r2SCAN+D4 run on Au5Ag4 (space group I4/mmm), (100) surface, 8.6 Å film (remark: doubtful) finished: E_vac − E_F = 4.65 eV
r²SCAN run on Sc5HfZn6 (space group Cmmm), (010) surface, 14.0 Å film finished: E_vac − E_F = 3.88 eV
r²SCAN run on TiNb2Ga2 (101) (space group P4/mbm, #127), thickness t = 12.4 Å finished: surface formation energy = 2.36 J/m2
optPBE-vdW run on C3NH5Br (space group P-1, #2), 2D slab, layer count 2 finished: calculated E_g = 3.67 eV
PBEsol run on GeSi7 (space group Pmma, #51), neutral germanium-on-silicon antisite defect (site 2 of 5), supercell of 32 atoms, under silicon-rich conditions finished: defect formation enthalpy ΔH_f = -0.04 eV
MVS run on PdAg8 (100) (space group I4/mmm, #139), thickness t = 8.6 Å finished: E_vac − E_F = 3.99 eV
vdW-DF2 run on Ni2Cu13 (001) (space group P-1, #2), thickness t = 13.9 Å finished: average DOS within approximately ±0.2 eV of the Fermi level = 0.404 states/eV per atom
LDA run on Ta4W3Mo4 (space group C2/m), (110) surface, 8.9 Å film finished: E_vac − E_F = 4.38 eV
SOGGA run on RuIr2NiAl4 (110) (space group P4mm, #99), thickness t = 10.5 Å finished: average DOS within approximately ±0.2 eV of the Fermi level = 0.425 states/eV per atom
r²SCAN run on Ag5Sn (010) (space group Cmmm, #65), thickness t = 18.1 Å finished: average nearest-neighbour interatomic distance = 2.903 Å, slab thickness d between the centres of the outermost atoms = 16.13 Å, shortest interatomic distance = 2.875 Å
HSE12s run on Ba2Pt4Ga3Sb (space group C222, #21), palladium incorporated on the platinum sublattice (site 1 of 3), 1 out of 12 finished: average DOS within approximately ±0.4 eV of the Fermi level = 0.329 states/eV per atom
optB88-vdW run on YAuSi (space group P63mc, #186), neutral gold vacancy defect, relative to the pure elements, supercell of 24 atoms (remark: doubtful: it includes the strain energy of another functional's geometry) finished: defect formation enthalpy ΔH_f = 1.87 eV
HISS run on Al5P3As2 (100) (space group C2, #5), thickness t = 4.4 Å (remark: doubtful: it includes the strain energy of another functional's geometry) finished: surface formation energy = 1.48 J/m2
BEEF-vdW run on Ba2AuO2I (space group R-3m) finished: bulk modulus B_0 = 35 GPa
HISS run on TaOI2 (space group C2/m, #12), 2D slab, layer count 2 finished: electron affinity χ = 3.74 eV
SCAN+rVV10 run on YScCu (space group P4/nmm, #129), neutral copper vacancy defect, supercell of 24 atoms finished: average DOS within approximately ±0.4 eV of the Fermi level = 1.091 states/eV per atom